According to HSE06, a slab model of the (101) surface of TaAu (around 8 Å thick, {221} surface in the parent cubic setting) has a theoretical band gap of 0.00 eV. According to PBEsol+DMFT, FeCo2Pt5Ni2 in P4/mmm has a maximum PM-phase persistent d-shell moment of 2.595 μB and a max. d-shell μ_inst of 2.837 μB.